{"compound": "RbBeBr3", "space_group": "Cmc2_1, orthorhombic", "method": "r²SCAN", "density [g/cc]": 3.488, "mean NN distance [Å]": 2.440, "a [Å]": 7.357, "b [Å]": 14.10, "unit-cell parameter c [Å]": 6.136, "average nearest-neighbor distance for bromine atoms [Å]": 2.174}
{"compound": "CuAgB2O4", "space_group": "C2", "method": "HSE06+D3", "largest normal-mode wavenumber at the simulation cell's Brillouin-zone center [1/cm]": 1304, "formation energy referenced to the C2/c phases of AgBO2 and CuBO2 [meV per atom]": 16.03}
{"compound": "YP5", "space_group": "P2_1/m, monoclinic", "system": "ε = +1.6% along [010], all other strain components zero", "method": "MACE-MPA-0 (machine-learned potential)", "remark": "without LO-TO splitting", "highest Γ-point phonon frequency [1/cm]": 366}
{"compound": "MnFe2Al3", "space_group": "P4/mmm, tetragonal", "system": "external pressure of 12 GPa", "method": "GGA-PBEsol", "volume strain εV [%]": -5.825}